Calculated properties

Li2SrZn2Ge2 (space group No. 166) by DFT (r2SCAN) → reflectance at 450 nm 41 %, reflectance at 550 nm 44 %, reflectance at 633 nm 41 %, reflectance at 650 nm 40 %
La3NiSn (space group P63/mmc) by DFT (r2SCAN) → reflectance at 450 nm 47 %, reflectance at 550 nm 56 %, reflectance at 633 nm 58 %, reflectance at 650 nm 57 %
La2IrGe3 (space group No. 25) by DFT (r2SCAN) → reflectance at 450 nm 47 %, reflectance at 550 nm 50 %, reflectance at 633 nm 52 %, reflectance at 650 nm 53 %
YMg9Pd3 (space group No. 12) by DFT (r2SCAN) → reflectance at 450 nm 52 %, reflectance at 550 nm 68 %, reflectance at 633 nm 73 %, reflectance at 650 nm 74 %
ZrCoPdIn (space group F-43m) by DFT (r2SCAN) → reflectance at 450 nm 44 %, reflectance at 550 nm 47 %, reflectance at 633 nm 46 %, reflectance at 650 nm 45 %
MgNiGa2 (space group No. 63) by DFT (r2SCAN) → reflectance at 450 nm 52 %, reflectance at 550 nm 53 %, reflectance at 633 nm 53 %, reflectance at 650 nm 55 %
Ca6IrPt (space group P-31c) by DFT (r2SCAN) → reflectance at 450 nm 44 %, reflectance at 550 nm 55 %, reflectance at 633 nm 58 %, reflectance at 650 nm 59 %
Y3Mg3AgAl2 (space group No. 189) by DFT (r2SCAN) → reflectance at 450 nm 54 %, reflectance at 550 nm 67 %, reflectance at 633 nm 62 %, reflectance at 650 nm 62 %